Computed values

We ran HSE on ZnCd$_{4}$S$_{5}$ (space group #160) and found that its calculated band gap is 2.19 eV.
In experiments on ZnTiO3 (R-3), the band gap is 3.1 eV. When LiNbO3-type ZnTiO3 (space group R3c) is calculated with HSE, the calculated band gap is 4.58 eV.
When BeMgS$_{2}$ (space group #122) is calculated with HSE, the calculated band gap is 4.15 eV.
When Cs3BAs2 (monoclinic) is measured, the band gap is 1.8 eV (single crystal). We ran HSE on Cs$_{3}$BAs$_{2}$ (space group #15) and found that its calculated band gap is 2.15 eV.
We ran HSE on SrYSi4N7 (space group P63mc) and found that its calculated band gap is 4.17 eV.
Measurements on ZnLu2S4 (Pnma) find a band gap of 3.7 eV (olivine type). When olivine-type ZnLu$_{2}$S$_{4}$ is calculated with HSE, the calculated band gap is 3.39 eV.
When PtNa$_{2}$S$_{2}$ (space group #36) is calculated with HSE06+D3, the calculated band gap is 2.30 eV.
When Al$_{2}$Mg$_{2}$S$_{5}$ (space group #164) is calculated with HSE, the calculated band gap is 2.93 eV.
We ran G0W0 with spin-orbit coupling on MgGa2SiN4 (space group Pmn21) and found that its calculated band gap is 4.98 eV.
We ran HSE on FeLa$_{2}$LiO$_{6}$ (space group #148) and found that its calculated band gap is 2.75 eV.
We ran HSE on spinel ZnCr2S4 (space group Fd-3m) and found that its calculated band gap is 1.68 eV.
In experiments on TiMgO3 (R-3), the band gap is 3.7 eV (geikielite). We ran HSE on geikielite (TiMgO$_{3}$) (space group #148) and found that its calculated band gap is 5.28 eV.